DFT results

| compound | space group | system | method | remark | formation energy [eV/atom] |
|---|---|---|---|---|---|
| La3AuS6 | P-1 | - | PBEsol+D3 | doubtful: it includes the strain energy of another functional's geometry | -1.68 |
| Ba2SrB2O6 | C2/m | - | WC | doubtful: it includes the strain energy of another functional's geometry | -2.87 |
| Mg2Cd2S3Se | Amm2 | - | MACE-MPA-0 (machine-learned potential) | - | -1.00 |
| KNaLaNbO5 | P4/nmm | - | PBEsol | - | -2.74 |
| LaTaN2O | Pbcm, no. 57 | - | HSE06 | - | -2.09 |
| Ta2WMoO11 | R3m, no. 160 | 2D sheet, 1 layer | HSE06 | doubtful: it includes the strain energy of another functional's geometry | -2.44 |
| CdAl4SbP3Se | Pm, no. 6 | - | r2SCAN | - | -0.59 |
| In3AlGa2N5As | Cm, no. 8 | - | PET-OMat-S (machine-learned potential) | - | -0.11 |
| V2Se3 | C2/m, no. 12 | - | SOGGA | doubtful: it includes the strain energy of another functional's geometry | -0.76 |
| Mg2PdGa3 | P63/mmc | - | GAM | doubtful: it includes the strain energy of another functional's geometry | -0.32 |
| ZrPtSe2Te2 | Cm, no. 8 | - | rev-vdW-DF2 | - | -0.72 |
| Cs4ZnCd3As4 | I-42m | - | LDA | doubtful: it includes the strain energy of another functional's geometry | -0.44 |
| YLuNi2In4 | Amm2, no. 38 | - | r2SCAN | - | -0.51 |
| ZnInSn | F-43m | - | PBEsol | - | 0.05 |
| Ba2VO4 | P21/c, no. 14 | - | HSE06 | doubtful: it includes the strain energy of another functional's geometry | -2.88 |
| Zr2TiPdTe8 | Pm, no. 6 | 2D sheet, 1 layer | r2SCAN+rVV10 | - | -0.69 |